Simulation summary

ZnScAlSSe3 in P1 | SevenNet-l3i5 (machine-learned potential) | ΔE_f -1.07 eV per atom
HfGeS2 in No. 166 | PET-OMat-S (machine-learned potential) | wavenumber of the lowest-lying optical phonon at the Brillouin zone centre (negative if imaginary) 57.56 1/cm
K2NaIrF6 in No. 225 | r2SCAN meta-GGA | volume 14.7 Å³ per atom
Ag2CdGeSe3Te in Cm | DFT (PBEsol) (remark: without LO-TO splitting) | maximum zone-center phonon frequency (no LO-TO splitting) 254 1/cm